DFT results

CsCuHfTe$_{3}$ [#63] | r2SCAN meta-GGA | net spin moment 0.00 μ_B/atom
Ac$_{3}$O$_{4}$ [#164], (01-13) surface plane | DFT (PBEsol) | specific surface energy 0.59 J/m2
BiGaO$_{3}$ [#161] | HSE06 hybrid DFT | computed energy gap 4.30 eV
Cu$_{2}$CdSiSe$_{2}$S$_{2}$ [#5] | r2SCAN meta-GGA | enthalpy of formation -0.56 eV/atom
Na$_{2}$Ca$_{11}$Mg$_{21}$Ga$_{2}$O$_{36}$ [#156], (10-10) surface plane | r2SCAN meta-GGA (remark: may be polar) | specific surface energy 2.12 J/m2
CaMg2N2 [P-3m1] | r2SCAN meta-GGA | bulk modulus B$_{0}$ 111 GPa
LiBaN [P42/mmc] | HSE06 hybrid DFT | computed energy gap 0.30 eV
LaPdGe [#109] | r2SCAN meta-GGA | shear elastic modulus 28 GPa | modulus of elasticity 77 GPa
CuPd(HCO$_{3}$)(NO$_{3}$)$_{3}$ [#4] | r2SCAN+U+rVV10 | net spin moment 0.00 μ_B/atom
CsAgHfSe$_{2}$S [#11], elements: metals | r2SCAN+rVV10 | minimum swap energy ΔE$_{swap}$ over pairs of unlike atoms 1.77 eV
Bi$_{3}$Ni$_{2}$CoO$_{8}$ [#26], (011) surface plane | r2SCAN meta-GGA (remark: may be polar) | specific surface energy 0.59 J/m2
Hf$_{4}$Ge$_{2}$N$_{3}$ [#164] | r2SCAN meta-GGA | enthalpy of formation -1.17 eV/atom